Computed values

At the DD-PBE0 on HSE06 geometries level, N on O's site next to interstitial H in wurtzite ZnO in P63mc (charge +1, spin 1/2, about Cs symmetry, nucleus: Zn with 3 O at 1.89 to 1.91 Å, 1 H at 2.17 Å and 1 N at 2.30 Å, 2.3 Å from the atom with the most spin) shows a quadrupole coupling constant of ⁶⁷Zn of 55.4 MHz and a N↑ − N↓ in the atom's Voronoi cell of 0.038 electrons.
According to optB88-vdW on rev-vdW-DF2 geometries, an ordered monolayer of the phosphonic acid C8H19O3P (R-PO(OH)2 → RPO3H* + ½ H2, R = octyl) on pristine (100) facet of Cu (remark: this kind of calculation missed its lab check; at one density or more, a proton has passed between the heads, so the equation gives their average form) has a SAM packing density with the lowest energy per adsorbate (3.94 vs 4.51 vs 5.26) of 4.51 molecules/nm².
At the r2SCAN level, N on O's site in amorphous In-Ga oxide (In:Ga = 2:1) (mean over sites) (remark: a learned potential made the glass; not checked against measurements, and a related check on crystals missed; the sites that gave a value needn't be typical) shows a reaction energy E_r for occupying the vacant O site from ½N2 (charge state going from 0 to -1, electron chemical potential at the CBM, negative if downhill) of 0.57 eV and a reaction energy E_r for occupying the vacant O site from ½N2 (charge state going from +2 to -1, electron chemical potential at the CBM, negative if downhill) of 1.42 eV.
According to optB88-vdW//rev-vdW-DF2, the reaction Ru(tmm)(CO)3* → Ru(tmm)(CO)2* + CO* on Ru(0001) precovered with 5.0 O per nm² (1.59 nm² cell, tmm: trimethylenemethane) (remark: the same calculation in rev-vdW-DF2 missed its lab check on clean surfaces' barriers; the clean surface's value is doubtful) has a TS energy shift, covered minus clean surface, gas-referenced of 0.71 eV.